First-principles data

amorphous InGaZnO4, O atom (neighbours Ga at 1.87 Å (which has 4 O), Zn at 2.07 Å (2 O), In at 2.16 Å (5 O), Zn at 2.17 Å (4 O); 3.56 Å from the defect) at an O vacancy holding one H (charge -1; as H on metal; the missing O was bonded to 1 Ga and 2 Zn; nearest metals Zn at 1.9 Å, Ga at 2.0 Å, Zn at 2.1 Å, Ga at 2.6 Å and Zn at 2.9 Å) | r²SCAN (remark: not checked against measurements; a learned potential made the glass; metals trap two of the electrons, and in HSE06 such forms are almost never as stable as charge +1; includes a lasting rearrangement of the glass; without the cell's charged background, about 0.2 eV higher per unit of positive charge; with the core hole its sign may differ) | initial-state O 1s core-level shift (CLS) from the mean O binding energy in the defect-free film: 0.57 eV | initial-state chemical shift of the O 1s XPS binding energy from the same atom's defect-free value: -0.33 eV